Calculated properties

Task: estimate the ωB97M(2)//PBE0-D3(BJ) result for the gas-phase reaction TaH(OEt)4 → Ta(OEt)3 + EtOH (remark: not checked against measurements).
Answer: ΔH(298 K) of reaction 248.1 kJ mol⁻¹

Task: estimate the rev-vdW-DF2 result for subsurface interstitial O under the Rh(111) surface (the most weakly bound atom of an adsorbed layer of 5.3 O atoms/nm² (3 per cell), with the others left on the surface, most stable site 2.15 to 4.3 Å deep).
Answer: largest atomic displacement in the host lattice caused by all the cell's oxygen atoms together 0.49 angstrom and host deformation energy E_def (per cell, all O atoms combined) 1.89 eV